First-principles data

SrGeN2 (I-42d); the learned potential PET-MAD, at its own relaxed structure and not DFT's; V0 (MLIP-relaxed structure): 14.36 A^3/atom; MLFF-predicted E_form after MLFF relaxation: -0.715 eV/atom; ΔE_MLIP vs. competing phases (all phases MLIP-relaxed): 29 meV atom⁻¹
C15 CaIr2 (Fd-3m); r2SCAN; formation energy per atom: -0.52 eV/atom
Ge3S5 (R-3m); r²SCAN+rVV10; crystal density: 4.03 g/cm³; energy above the lowest-energy combination of other phases: 235 meV atom⁻¹; cohesive energy of the solid: 3.58 eV/atom; DOS at the Fermi level: 0.23 per eV per atom
IrCo3 (P63/mmc, hexagonal); r2SCAN; formation energy per atom: 0.02 eV/atom
BeSiN2 (R-3m, rhombohedral), (10-11) face; r2SCAN; specific surface energy: 0.86 J/m²
RuNiBa2Te6 (P2/m, monoclinic); r2SCAN; crystal density: 6.15 g/cm³; energy above the lowest-energy combination of other phases: 88 meV atom⁻¹; cohesive energy of the solid: 3.81 eV/atom; DOS at the Fermi level: 0.21 per eV per atom
ZrNi3O5 (Pc, monoclinic); r²SCAN+U; formation energy per atom: -2.06 eV/atom
CuNiO2 (Cmcm); r²SCAN+U; G-modulus: 66 GPa; E: 177 GPa
VFeCs2S4 (F222, orthorhombic); r²SCAN+rVV10; magnetization M: 0.00 μ_B/atom
Fe3ZrScGe (P63mc, hexagonal); r2SCAN; mean atomic volume: 15.0 A^3/atom
NbAlO3 (P321, trigonal); r2SCAN; formation energy per atom: -2.83 eV/atom
Ba5P2F4 (P3m1, trigonal); HSE06; calculated Eg^dir: 1.69 eV; calculated E_gap with SO coupling: 1.69 eV
InGaO (P63/mmc); r2SCAN; crystal density: 5.80 g/cm³; energy above the lowest-energy combination of other phases: 172 meV atom⁻¹; cohesive energy of the solid: 3.70 eV/atom; DOS at the Fermi level: 0.19 per eV per atom
AlMn2MgGe2 (P4/nmm, tetragonal); r2SCAN; crystal density: 5.17 g/cm³; energy above the lowest-energy combination of other phases: 30 meV atom⁻¹; cohesive energy of the solid: 3.48 eV/atom; DOS at the Fermi level: 0.31 per eV per atom
In2TeSe5 (P1, triclinic); r²SCAN+rVV10; formation energy per atom: -0.36 eV/atom
PtBeSe3 (C2/m, monoclinic); r²SCAN+rVV10; magnetization M: 0.00 μ_B/atom